Simulation summary

Crystal & System & Method & Remark & e²qQ/h of ⁴⁷Ti [MHz] \\
\hline
rutile (titanium(IV) oxide) & F substitutional on O complexed with an Al substitutional on Ti (F$_{\mathrm{O}}$–Al$_{\mathrm{Ti}}$), charge -1, spin 1/2, about C1 symmetry, nucleus: Ti with 6 O at 1.98 to 2.04 Å, with the most spin & DD-PBE0 on HSE06 geometries & not checked against measurements & 24.2 \\